Ta2Nb2AsP3 (Pmm2) (-1.2% uniaxial strain along [100]) was studied in DFT (PBEsol) (remark: doubtful: the k-mesh, or the interpolation on it, may be too coarse), where its density of states within about 0.2 eV of the Fermi level equals 0.119 states/eV per atom.

Within DFT (PBE), LaY2ScO6 (R3) is found to have a volume of 14.5 Å³/atom.

Within SevenNet-0 (machine-learned potential), MgZn2O3 (P-3m1) ((0001) plane strained biaxially by +1.5%) is found to have a volume of 10.2 Å³/atom.

Within PBE+U, Sr2CoZn2F10 (C2/m) is found to have an energy of formation of -3.16 eV/atom.

TiO2 (P4_2/nmc) (using the HfO2 cell parameters) was studied in GW (G0W0@LDA), where its calculated band gap equals 2.91 eV. As measured, unstrained TiO2 (phase not stated) has a band gap of 3.2 eV (bulk).

BeZnS2 (R3m) (+3% biaxial strain in the (0001) plane) was studied in AM05, where its mean electron mass equals 0.39 m_e.

Within DFT (PBE), Mn2SSe (P-6m2) (under uniaxial strain of -2% in the [1-100] direction) (remark: doubtful) is found to have a density of states within about 0.2 eV of the Fermi level of 0.223 states/eV per atom.

TlAg3Se2 (C2/m) ((001) biaxial strain, ε∥ = -2.4%, ε⊥ = 0) was studied in DFT (r2SCAN), where its calculated band gap equals 0.61 eV.

Within DFT (PBEsol), Be2MgZn2O5 (Cm) ((001) plane strained biaxially by +3%) is found to have a longest distance from Zn to its first shell of neighbours of 2.002 Å and a strain normal to the (001) plane of -4.383 %.

Within DFT (PBEsol), NbMnCoAl (F-43m) is found to have a lattice constant a of 5.888 Å, a density of 7.606 g/cm³, a mean distance to the nearest neighbour of 2.550 Å, a shortest distance from Co to its first shell of neighbours of 2.550 Å and a longest distance from Co to its first shell of neighbours of 2.550 Å.

Within PBE+D3(BJ), W2S3Se (P3m1) is found to have a volume of 18.0 Å³/atom.

SnS2 (P4_2/mnm) was studied in DFT (PBEsol), where its volume equals 23.2 Å³/atom.